Computed values

Crystal	Space group	Case	Method	Remark	Theoretical band gap Eg [eV]
tetragonal KBH4	-	(100) surface plane, 4.6 Å thick layer	HISS	-	7.21
Zn3Hg2Se2Te3	Cm	-	hybrid DFT (HSE06)	-	1.04
V10Co	C2/m	-	OFR2	-	0.00
Cu5Al2Si	I4/mmm, no. 139	(100) surface plane, 5.6 Å thick layer	r2SCAN+D4	-	0.00
Ti8CoRhAl6	P1, no. 1	-	DFT (r2SCAN)	-	0.00
Cs4RuO4	I4/m, no. 87	(100) surface plane, 8.5 Å thick layer	hybrid DFT (HSE06)	not the ground state	1.50
EuCdPb	P63mc	(11-20) surface, 10.0 Å film	hybrid DFT (HSE06)	-	0.00
La2TiN2TeS	I4mm, no. 107	-	vdW-DF	-	0.31
Hf6MnZn5	Immm, no. 71	(001) surface plane, 20.5 Å thick layer	hybrid DFT (HSE06)	-	0.00
ordered PbSe0.75Te0.25	Imm2, no. 44	(100) surface plane, 12.4 Å thick layer	DFT-PBEsol	-	0.65
Fe5WSi4	-	(110) thin film, slab thickness of about 8 Å, indexed in the ordered cell, Fe atoms nearest the surface replaced with Os	hybrid DFT (HSE06)	-	0.00
alpha-GaBr2	Pnna	-	HSEsol	-	3.92
LaPd2Au	Pmma, no. 51	-	hybrid DFT (HSE06)	-	0.00
W2SeTe3	Cm	sheet, 4 layers	rVV10	-	0.41
Rb2BaSn2Se4	C2/m, no. 12	(100) surface plane, 8.1 Å thick layer	HSE12	-	2.34
CaSnS2	P4/nmm, no. 129	-	hybrid DFT (HSE06)	-	0.85